crystal, space group, case, method, remark, result
orthorhombic pentaniobium trisilicide, Fmmm, "bismuth dopant on a silicon site (BiSi) (site 3 of 3), 1 in 12", PBEsol, -, N(E) within ~0.4 eV of EF 0.475 states/eV per atom
tetragonal lanthanum platinum borocarbide, I4/mmm, "germanium dopant on a carbon site (GeC), 1 in 5", r²SCAN, -, N(E) within ~0.4 eV of EF 0.355 states/eV per atom
tetragonal Al₃ZnRu₂, P4/mmm, "silver dopant on a zinc site (AgZn), 1 in 4", AM05, doubtful, N(E) within ~0.4 eV of EF 0.335 states/eV per atom
tetragonal PdCo₃, P4/mmm, "neutral palladium vacancy (VPd), 32-atom cell", PBEsol, -, N(E) within ~0.4 eV of EF 1.150 states/eV per atom; spin polarization ratio near the Fermi energy -69.12 %; total spin magnetic moment of the cell 43.7 μB; maximum atom-resolved spin moment 1.829 μB
C16 CuAl₂, -, "tantalum dopant on a copper site (TaCu), 25% Ta", M11-L, -, N(E) within ~0.4 eV of EF 0.340 states/eV per atom
Pd2Te3, R-3m, "neutral Te vacancy (6-fold site), 35-atom cell", HSE12s, -, N(E) within ~0.4 eV of EF 0.473 states/eV per atom
tetragonal RhIrNb₂, P4/mmm, "nickel dopant on a rhodium site (NiRh), 25% Ni", LDA (VWN), -, N(E) within ~0.4 eV of EF 0.828 states/eV per atom
tetragonal Au₂Pd₉Mn, P4/mmm, "silver dopant on a gold site (AgAu), 1 in 4", r²SCAN, -, N(E) within ~0.4 eV of EF 0.902 states/eV per atom; spin polarization ratio near the Fermi energy -9.57 %; maximum atom-resolved spin moment 4.266 μB
tetragonal Cu₃PdLa₂As₄, P4̄m2, -, PBEsol, -, N(E) within ~0.4 eV of EF 0.302 states/eV per atom
Nb6Mo5Co, C2/m, -, r²SCAN+rVV10, -, N(E) within ~0.4 eV of EF 0.635 states/eV per atom
hexagonal TaYN₂, P6₃/mmc, "lanthanum dopant on an yttrium site (LaY), 1 in 8", PBEsol+SOC, -, N(E) within ~0.4 eV of EF 0.068 states/eV per atom
tetragonal CuNi₄Ca₂Ge₃, P4̄m2, "neutral nickel on the germanium site (NiGe) (4-fold site), 30-atom cell", PBEsol, -, N(E) within ~0.4 eV of EF 0.651 states/eV per atom
tetragonal Ga₆Pu, P4/nbm, "lead dopant on a gallium site (PbGa) (5-fold site), 1 in 24", PBEsol, not the ground state, N(E) within ~0.4 eV of EF 1.190 states/eV per atom; spin polarization ratio near the Fermi energy 76.11 %; total spin magnetic moment of the cell 21.97 μB; maximum atom-resolved spin moment 5.034 μB
trigonal CuLi₂As, P3̄m1, -, PBEsol, -, N(E) within ~0.4 eV of EF 0.080 states/eV per atom
rhombohedral Ir₃S₈, R3̄, -, LDA, -, N(E) within ~0.4 eV of EF 0.268 states/eV per atom
trigonal ordered Hf₀.₇₅Ti₀.₂₅Se₁.₂₅Te₀.₇₅, P3m1, "chlorine dopant on a selenium site (ClSe) (site 5 of 5), 20% Cl", r²SCAN+D3(BJ), -, N(E) within ~0.4 eV of EF 0.398 states/eV per atom